## gas-phase oxidative addition Rh(hfac)(CO)2 + H2 → RhH2(hfac)(CO)2, hfac: hexafluoroacetylacetonate
ωB97X-D3(BJ) results
Hirshfeld charge on the Rh in the product: 0.33 e

## bimolecular gas-phase insertion step SiCl2 + RhCl3 → Rh(SiCl3)Cl2
ωB97X-D3(BJ) results
remark: a ground state's spin is unsure
Hirshfeld charge on the Rh in the product: 0.35 e
Hirshfeld charge on the Si in the product: 0.23 e

## the gas-phase oxidative addition Rh(Me-amd)(CO)2 + HCl → RhH(Me-amd)Cl(CO)2, Me-amd: N,N'-dimethylacetamidinate
ωB97X-D3(BJ) results
remark: a species has a lower, rearranged form; the path may end in a higher isomer of the product
Hirshfeld charge on the Rh in the product: 0.38 e

## gas-phase oxidative addition RhCp + SiH2Cl2 → Rh(SiH2Cl)CpCl
ωB97X-D3(BJ) results
Hirshfeld charge on the Rh in the product: 0.29 e

## the gas-phase oxidative addition Rh(C2H4)(acac) + SiH2Cl2 → Rh(SiH2Cl)(C2H4)(acac)Cl, acac: acetylacetonate
ωB97X-D3(BJ) results
remark: the bond is only partly broken in the product
Hirshfeld charge on the Rh in the product: 0.35 e

## gas-phase oxidative addition RhCp(CO) + SiH2Cl2 → RhH(SiHCl2)Cp(CO)
ωB97X-D3(BJ) results
Hirshfeld charge on the Rh in the product: 0.24 e

## the gas-phase oxidative addition Rh(C2H4)Cp + HCl → RhH(C2H4)CpCl
ωB97X-D3(BJ) results
Hirshfeld charge on the Rh in the product: 0.37 e

## RhCl(CO)$_{2}$ + HI → RhHClI(CO)$_{2}$ (gas phase, oxidative addition)
ωB97X-D3(BJ) results
Hirshfeld charge on the Rh in the product: 0.29 e

## the gas-phase oxidative addition RhCl(CO)2 + NH3 → RhH(NH2)Cl(CO)2
ωB97X-D3(BJ) results
Hirshfeld charge on the Rh in the product: 0.37 e

## gas-phase oxidative addition of Si$_{2}$H$_{6}$ to [Rh(acac)(cod)] to give [Rh(SiH$_{3}$)$_{2}$(acac)(cod)], acac: acetylacetonate, cod: 1,5-cyclooctadiene
ωB97X-D3(BJ) results
Hirshfeld charge on the Rh in the product: 0.28 e